When the Mg–vacancy complex (Mg_C–V_C) in C (Fd-3m) (spin-1 center with charge -2, near-D3d configuration) is calculated with HSE06 (remark: such values missed their lab check; not corrected for spin contamination), the electron spin dipole-dipole part of the fine-structure parameter D is 970 MHz and the magnitude of the zero-field splitting parameter E (spin-spin contribution only) is 0.00 MHz.
When Be at the Si position (Be_Si) in 3C-SiC (3C polytype, charge 0, spin 1, about C2v symmetry) is calculated with PBEsol on HSE06 geometries (remark: such values missed their lab check; not corrected for spin contamination), the electron spin dipole-dipole part of the fine-structure parameter D is 1374 MHz and the magnitude of the zero-field splitting parameter E (spin-spin contribution only) is 309 MHz.
When the La–N complex (La_Zr–N_O) in zircon-type ZrSiO4 (0 charge state, spin-1, near-Cs symmetry) is calculated with PBEsol on HSE06 geometries (remark: such values missed their lab check; the ground state is unsure; not corrected for spin contamination), the electron spin dipole-dipole part of the fine-structure parameter D is 34775 MHz and the magnitude of the zero-field splitting parameter E (spin-spin contribution only) is 270 MHz.
When Cd at the Al position (Cd_Al) in α-Al2O3 (R-3c) (spin-1 center in the +1 charge state, symmetry close to C3) is calculated with HSE06 (remark: such values missed their lab check; not corrected for spin contamination; values under 150 MHz may be the supercell's), the electron spin dipole-dipole part of the fine-structure parameter D is 5 MHz and the magnitude of the zero-field splitting parameter E (spin-spin contribution only) is 0.00 MHz.